First-principles data

stibnite Sb2S3, interstitial F by DD-RSH-CAM (remark: the guest may have taken a host atom's site) => nearest-neighbour F–Sb distance, charge state +5 1.93 Å